Computed values

## α-Si3N4 (P31c), Au on Si's site, on the 6c site with 4 N neighbours at a mean 1.74 Å
DFT (r2SCAN) results
nearest-neighbour Au–N distance, charge state -3: 2.04 Å
off-center displacement of Au (charge state -3): 0.89 Å